Simulation summary

NbWMoSi6 (Fmm2, no. 42) | DFT (PBEsol) | heat of formation: -0.54 eV/atom
Y2ZnGa3 (P3m1, no. 156) | DFT-LDA (remark: doubtful: it includes the strain energy of another functional's geometry) | heat of formation: -0.67 eV/atom
ScZrIr2 (P4/mmm) | HSE06 hybrid DFT | heat of formation: -1.09 eV/atom
SrCaCdTeO6 (Cm, no. 8) | HSE06 hybrid DFT | heat of formation: -1.97 eV/atom
Y4C2SbAs (P-6m2) | LAK (remark: doubtful: it includes the strain energy of another functional's geometry) | heat of formation: -0.77 eV/atom
Cu8Se3O (F-43m, no. 216) | HSE06 hybrid DFT | heat of formation: -0.15 eV/atom
LaSc2Cu (P4mm, no. 99) | SevenNet-l3i5 (machine-learned potential) | heat of formation: -0.10 eV/atom
Hg4SiGe3 (R3m, no. 160) | DFT-LDA | heat of formation: 0.28 eV/atom